Simulation summary

When Li2 O2 Pd1 (space group Immm) (constrained to the Li₂CuO₂ lattice) is calculated with PET-OMat-S (machine-learned potential) (remark: without LO-TO splitting), the maximum zone-center phonon frequency (no LO-TO splitting) is 669 1/cm.
We ran MACE-MPA-0 (machine-learned potential) on LaRh3B (space group Pm-3m) (+2.25% uniaxial strain along [001]) (remark: without LO-TO splitting) and found that its maximum zone-center phonon frequency (no LO-TO splitting) is 430 1/cm.
We ran PET-OMAD-S (machine-learned potential) on stannite Cu2CdSnSe4 (space group I-42m) (-2.4% biaxial strain in the (001) plane, other dimensions held) (remark: without LO-TO splitting) and found that its maximum zone-center phonon frequency (no LO-TO splitting) is 239 1/cm.
We ran WC on Br1 I2 Rb3 (space group P3̄m1) (remark: without LO-TO splitting) and found that its maximum zone-center phonon frequency (no LO-TO splitting) is 100 1/cm.